Computed values

crystal, system, theory, remark, result
AlN(0001) surface with three quarters of its outermost Al atoms capped by OH and the remainder by H2O, "etch step *Al + *OH + HCl(g) → *Al-Cl + H2O(g) (HCl turning OH into H2O), simulation cell of 1.00 nm²", r2SCAN+rVV10, "other bonds change too; the polar slab has an unscreened field; the saddle covers only a later part of the step; the saddle may be that of another motion; the surface is metastable, as it has a lower form; so low a frequency is only rough", lower-bound value of the transition structure's imaginary frequency 87 cm^-1
Cu(111) clean surface, "reaction Cl* + SiH3* → SiH3Cl (ligand's removal by a reducing agent's fragment; following SiH3Cl → SiH3* + Cl*; the grafted Si is bonded to three Cu of the surface), A = 0.88 nm² per surface cell", r2SCAN+rVV10, -, lower bound on the imaginary mode frequency at the first-order saddle point 210 cm^-1
amorphous Si3N4 substrate covered with NH2 at 4.3 per nm² and NH at 4.3 per nm², "etch step (*N)2SiF2 + HF(g) + HF(g) → (*N)SiF3 + *NH + HF(g) (HF breaking the Si-N back bond, with a second HF as the proton's relay; once the site has reacted with 1 HF; the site also has a dative bond to *NH), at the Si that starts bonded to F at 1.64, F at 1.68, N at 1.86, N at 1.96 and N at 1.96 Å, whose 1.86 Å bond breaks, 1.16 nm² cell", r2SCAN+rVV10, "one patch of a glass that a learned potential made; one site of one small amorphous model; other bonds change too; the saddle covers only a later part of the step; the surface is metastable, as it has a lower form; so low a frequency is only rough", lower-bound value of the transition structure's imaginary frequency 68 cm^-1
amorphous SiO2 with 4.1 OH per nm², "reaction O-H* + O-POCl2* → (O)2POCl* + HCl (later ligand exchange; following O-H* + POCl3 → O-POCl2* + HCl; the grafted P is bonded to one O of the surface), 1.45 nm² cell", r2SCAN+rVV10, one patch of a glass that a learned potential made, lower bound on the imaginary mode frequency at the first-order saddle point 73 cm^-1
Si0.5Ge0.5(100)-(2×1):H (one H per dimer atom), "etch step (*Ge)(*Si)SiF2 + HF(g) + H2O(g) → (*Ge)SiF3 + *SiH + H2O(g) (HF breaking the Si-Si back bond, with H2O as the proton's relay; once the site has reacted with 1 HF), at the Si whose 2.35 Å bond ruptures, initially bound to F at 1.60 and 1.61 Å, Si at 2.35 Å and Ge at 2.39 Å, lateral cell area 1.22 nm²", r2SCAN+rVV10, one random arrangement of the alloy; so low a frequency is only rough, lower-bound value of the transition structure's imaginary frequency 136 cm^-1